DFT results

BN (F-43m), vanadium (V, which isn't a vacancy) on B's site, charge -1, spin 3/2, about C3v symmetry, nucleus: B with 4 N at 1.50 to 1.58 Å, 2.64 Å from the atom with the most spin, mean of 3 alike by hybrid DFT (HSE06) => ¹¹B quadrupolar coupling constant C_Q -0.59 MHz, EFG asymmetry parameter η 0.23, integrated spin magnetization in the atom's Voronoi volume 0.034 electrons, integrated s spin density inside the atomic PAW sphere 0.002 electrons, spin-up minus spin-down p occupation in the atom's PAW sphere 0.005 electrons
4H-SiC, sulfur-boron pair (S_C–B_Si), 4H polytype, charge 0, spin 1/2, on the hexagonal site of C and the hexagonal site of Si, about Cs symmetry, nucleus: B with 3 C at 1.69 Å and 1 S at 2.09 Å, part of the defect, 3.61 Å from the atom with the most spin by hybrid DFT (HSE06) (remark: the cell is far too small for this state; sensitive to the k-mesh) => ¹¹B quadrupolar coupling constant C_Q 2.90 MHz, EFG asymmetry parameter η 0.02, integrated spin magnetization in the atom's Voronoi volume 0.001 electrons